crystal  space group  system  method  remark  result
the gas-phase dissociation PH2(OiPr)⁺ → PH2⁺ + OiPr  -  -  ωB97M-V//ωB97X-D3(BJ)  not checked against measurements  dissociation energy at 0 K 4.51 eV
gas-phase reaction P(SiH3)3 → P(SiH3)2 + SiH3  -  -  ωB97M-V//PBE0-D3(BJ)  -  bond-breaking enthalpy at 298 K 314.1 kJ mol⁻¹; ΔG (298 K, 1 bar) 264 kJ mol⁻¹; ΔG (500 K, 1 bar) 229 kJ mol⁻¹; ΔG (700 K, 1 bar) 194 kJ mol⁻¹
Ru$_{2}$Al$_{3}$  I4/mmm  r2SCAN structure  LAK  -  resistivity–mean free path product for transport along a, constant-λ approximation 13.8 ×10⁻¹⁶ Ω m²; (ρ₀λ)_c, constant mean free path 31.9 ×10⁻¹⁶ Ω m²; constant-mean-free-path ρλ (harmonic mean over the three principal axes) 17.1 ×10⁻¹⁶ Ω m²
gas-phase dissociative ionization e⁻ + 4-MeOC6H4NH2 → C6H6NO⁺ (SMILES Nc1ccc([O])cc1) + CH3 + 2 e⁻  -  parent molecule: 4-methoxyaniline  ωB97M-V//ωB97X-D3(BJ)  -  thermodynamic threshold energy at 0 K 9.46 eV
pair of neutral Al and Ga atoms in vacuum  -  lowest electronic state found, head-on collision, by centre-of-mass energy  scalar-relativistic ωB97M-V  not checked against measurements  turning-point distance for a collision energy of 1 eV 1.868 Å; turning-point distance for a collision energy of 3 eV 1.723 Å; turning-point distance for a collision energy of 10 eV 1.473 Å; turning-point distance for a collision energy of 30 eV 1.188 Å; turning-point distance for a collision energy of 100 eV 0.899 Å; turning-point distance for a collision energy of 300 eV 0.685 Å
the second intermediate in the aqueous cleavage of the Si-Si bond of Si(SiH3)F2-SiH3 (a cluster model of silicon) by HF2⁻ with NH4⁺  -  3 further explicit waters, etchant at 1 mol/L, its parts already together, associative path; at this point: with the bond broken and a new group on the center  ωB97M-V/SMD//B3LYP-D4  -  IAO-derived charge of the silicon center 1.66 e; intrinsic atomic orbital (IAO) charge of the departing silicon -0.26 e
CH$_{3}$N(CH$_{2}$)CCHN(CH$_{2}$)CH$_{2}$* -> CH$_{3}$N(CH)CCHN(CH$_{2}$)CH$_{2}$* + H* on δ-Ni$_{2}$Si(100) with Ni termination, in the b < a < c setting  -  -  rev-vdW-DF2  -  breaking C-H bond distance at the TS 1.77 Å; modulus of the imaginary harmonic frequency of the transition structure on a rigid slab 585 cm⁻¹; net charge on the adsorbate at the saddle point (Bader partitioning) -0.67 e; ZPE correction to the forward barrier -0.14 eV
bare β-Si3N4(0001)  -  surface Si atom (bonded to 3 N, and to N of the adsorbate; 0.2 Å below the adsorbate-free surface's top heavy atom; one of 2 alike) beside the adsorbed product of the step Hf(NEtMe)4 → Hf(NEtMe)3* + NEtMe*, coverage 0.67 per nm²  HSE06 ΔSCF on r2SCAN+rVV10 geometries  its lab check passed, but had no case like this; the surface is metastable, as it has a lower form; the product may have lower forms  Si 2p3/2 core-electron binding energy (CEBE) from the adsorbate-free substrate's vacuum level on a scale anchored to one measured line 107.35 eV; Si 2p3/2 binding energy shift relative to the substrate peak 0.53 eV
GaN (gallium(III) nitride)  -  point defect P$_\text{N}$, neutral, 1e20 defects/cm³  HSE06 (partly with r2SCAN force constants) + T-matrix and Boltzmann transport  the same calculation in r2SCAN missed its lab check  phonon thermal conductivity normal to the c-axis at 300 K 164 W m⁻¹ K⁻¹; phonon thermal conductivity parallel to the c-axis at T = 300 K 162 W m⁻¹ K⁻¹
Ge-substituted Pca2₁ ZrO$_{2}$, 6.25% of cation sites  -  clamped to the polar phase's (001) plane at -1% biaxial strain, in its own lowest orientation, one quasi-random Zr30Ge2O64 cell  r2SCAN+rVV10  not checked against measurements  energy difference from the polar Pca2_1 film, E − E$_{film}$(Pca2_1) 0.0 meV per formula unit
pair of neutral Mn and Rh atoms in vacuum  -  lowest electronic state found, head-on collision, by centre-of-mass energy  scalar-relativistic LDA  not checked against measurements  turning-point distance for a collision energy of 1000 eV 0.598 Å; turning-point distance for a collision energy of 3000 eV 0.4193 Å
SiH2(NHtBu)2 adsorbed on fluorinated monoclinic HfO2(-111), with 18.3 F per nm²  -  coverage 0.76 per nm², intact  r2SCAN+rVV10  the surface is metastable, as it has a lower form; a bond of the surface opens  deformation energy of the surface 0.40 eV; adsorbate distortion energy 0.36 eV; interaction energy between the deformed adsorbate and the deformed surface -1.88 eV; nonlocal correlation contribution to the adsorption energy (dispersion) -0.66 eV
amorphous silicon nitride with 20 at.% incorporated H (SiN:H, simulated as Si$_{44}$N$_{62}$H$_{26}$)  -  one H2 molecule, at one cell's bottleneck, in a ring of 6 Si and 6 N atoms, centred 1.72 Å from the nearest atom of the undisturbed glass, closest contact H to H 1.76 Å  r2SCAN+rVV10  not checked against measurements; the glass is a bond-switching model  activation energy of permeability (peak of the lowest-barrier path across the glass, gas-phase reference) 1.48 eV; bottleneck energy of the easiest diffusion path through the glass, relative to the most stable site 1.53 eV; ZPVE contribution to the permeation energy barrier 0.17 eV
elementary step BH$_{2}$Cl* + * → BHCl* + H* on Ir(111)  -  -  rev-vdW-DF2  this method missed its lab check; only an estimate, as no saddle converged  activation energy from the adsorbed reactant 0.21 eV; transition-state level on the energy profile, with the gas-phase reactant as zero -1.86 eV
the transition state of the gas-phase protolysis GeCl4 + CH3OH → GeCl3OCH3 + HCl  -  singlet path  ωB97X-D3(BJ)  -  d(Ge–Cl) of the breaking bond 2.73 Å; Mayer bond order of the breaking Ge–Cl bond 0.43; d(H–O) of the breaking bond 1.13 Å; Mayer bond order of the breaking H–O bond 0.53; incipient Ge–O bond distance 1.87 Å; Mayer bond index for the forming Ge-O bond 0.74
cubic yttrium(III) oxide  -  point defect Li$_\text{Y}$, on the 8a site with 6 O neighbours at a mean 2.28 Å  DFT (r2SCAN)  -  number of unpaired electrons per defect of charge +2 0.0; number of unpaired electrons per defect of charge +1 1; number of unpaired electrons per defect of charge 0 0.0; number of unpaired electrons per defect of charge -1 1; number of unpaired electrons per defect of charge -2 0.0